Computed values

GeMnN2 (I-42d, tetragonal) / r2SCAN linear response / magnon velocity from linear response 38.0 km s⁻¹
CrLi4Mn2P3 (C2/m, monoclinic), transition: Néel / r2SCAN linear response / magnon velocity from linear response 44.4 km s⁻¹